[r2SCAN meta-GGA] MgGeO3 (magnesium metagermanate) (space group Pbca), -2.25% (001) biaxial strain, out-of-plane dimension fixed: mean electron mass = 0.40 electron masses
[DFT (PBEsol)] Bi1 I6 Mg1 Tl1 (space group P312) (remark: without LO-TO splitting): top optical phonon = 205 cm⁻¹
[PBEsol+D3(BJ)] Cl8 Ge3 (space group F-43c), at 2 gigapascals: mean electron mass = 1.54 electron masses
[r2SCAN meta-GGA] Pb2 S3 Se1 (space group Fmm2): volume = 25 Å³ per atom
[HSE06 hybrid DFT] S1 Se5 Sn1 Ti2 (space group P3m1) (remark: doubtful: it includes the strain energy of another functional's geometry): energy of formation = -1.0 eV per atom
[DFT (PBEsol)] F6 Nb1 Zr1 (space group Fm-3m), fixed TiNbF6 cell (remark: doubtful: a missing or small moment may come from starting with too little spin, or none): density of states within about 0.2 eV of the Fermi level = 0.840 states/eV per atom
[AM05] Y2HfCu6 (space group P6/mmm): density of states within about 0.2 eV of the Fermi level = 0.694 states/eV per atom
[SevenNet-0 (machine-learned potential)] Al5 As2 Ga1 P1 Sb3 (space group Cm): volume = 26 Å³ per atom
[DFT-LDA] GeSi5 (space group P3m1): volume = 20 Å³ per atom
[OFR2] Al1 Cd2 (space group Immm), fixed Ag2Al cell (remark: doubtful: a control may not isolate what it is meant to, or may not be quite as described): density of states within about 0.4 eV of the Fermi level = 0.380 states/eV per atom
[PET-OMat-S (machine-learned potential)] Ga1 Rh3 (space group I4/mmm): volume = 14 Å³ per atom
[DFT (PBEsol)] In3B2SbAs4 (space group Imm2), -3.6% uniaxial strain along [100], other dimensions held (remark: doubtful): energy relative to the unstrained cell = 9.939 meV/atom
[M11-L] Cd1 Hf1 O6 Sc2 (space group P-6m2): reflectance at 589 nm = 12.40 %, refractive index at 589 nm = 2.086, extinction coefficient at 589 nm = 0.038, refractive index at 193 nm = 2.131, extinction coefficient at 193 nm = 1.058
[WC] Hg1 Mg3 Se8 Zn4 (space group P3m1) (remark: doubtful: it includes the strain energy of another functional's geometry): energy of formation = -0.8 eV per atom
[HSE06 hybrid DFT] hafnon (hafnium silicate), ε_biax = +0.5% in the (001) plane: calculated smallest direct gap = 7.586 eV, energy relative to the unstrained cell = 0.582 meV/atom, mean in-plane stress, positive in tension = 2.079 GPa
[HSE06 hybrid DFT] HfO (hafnium monoxide) (space group P-62m), -3% [11-20] uniaxial strain, lateral dimensions fixed: calculated smallest direct gap = 0.522 eV, energy relative to the unstrained cell = 14.93 meV/atom, uniaxial stress, positive in tension = -13.11 GPa
[r2SCAN meta-GGA] Pd1 Rh1 Ti6 (space group Pm-3), fixed V6RhPd cell: shear modulus (Hill average) = 47.30 GPa, Young's modulus (Hill average) = 134.2 GPa, elastic constant C11 = 358.3 GPa, elastic constant C12 = 231.7 GPa, elastic constant C44 = 38.84 GPa, Poisson's ratio (Hill average) = 0.418
[DFT (PBEsol)] alpha-NbO2 (space group I41/a), -1% biaxial strain in the (001) plane: calculated smallest direct gap = 0.566 eV
[HSE06+D3] C5H4N2O3Se2 (space group P-1): mean electron mass = 2.76 electron masses
[DFT (PBEsol)] Co7Ni5 (space group Pmm2): energy of formation = 0.0 eV per atom
[HSE06 hybrid DFT] Sr2CaHf3O9 (space group Pm): calculated smallest direct gap = 5.937 eV
[LDA (VWN)] ScSi2 (scandium disilicide) (space group Cmcm): density of states within about 0.2 eV of the Fermi level = 0.398 states/eV per atom
[HSE06+D3(BJ)] C20H12F2N4O4 (space group C2/c), ε_biax = +0.5% in the (100) plane (remark: doubtful): hole mass (harmonic mean over directions) = 6.215 m_e
[HSE06 hybrid DFT] wurtzite InSb (space group P63mc) (remark: doubtful: the gap is so narrow that the bands may be crossed or inverted): calculated smallest direct gap = 0.109 eV [measured: InSb (sphalerite, F-43m): band gap 0.18 eV (at Γ)]
[PBEsol+DMFT] As1 Mn1 Mo1 (space group P-43m): largest lasting moment of a d shell in the paramagnet = 0.127 μB, largest instantaneous moment of a d shell = 1.936 μB, mass enhancement of the quasiparticles = 1.230
[vdW-DF2] Al1 As5 In4 (space group Cm), ε_biax = +0.75% in the (100) plane: calculated band gap = 0.0 eV
[r2SCAN meta-GGA] ScSe4 (space group P4/mcc): bulk modulus = 41 GPa
[r2SCAN meta-GGA] Pt3 Sb2 Zn1 (space group Cmcm), fixed Pt3BiSb2 cell: mean distance to the nearest neighbour = 2.736 Å, mean distance from the Zn site to its 6 nearest neighbours = 2.829 Å
[DFT (PBEsol)] Ti3Ru2Cu (space group I4/mmm), I4/mmm order with 67% unlike pairs: energy of formation = -0.5 eV per atom
[mTASK] high tridymite (silica), +2.25% shear deformation between [11-20] and [0001]: mean electron mass = 0.58 electron masses [measured: SiO2 (amorphous): electron mass 0.5 m_e (film, tunnelling effective mass, thermally grown thin oxide, Fowler-Nordheim tunnelling)]
[MACE-MPA-0 (machine-learned potential)] Ge1 Ni2 Si1 (space group Fm-3m), at 12 gigapascals: volume = 11 Å³ per atom
[HSE06+BSE] BeCd3TeS3 (space group Amm2): median energy of the optical transitions = 5.154 eV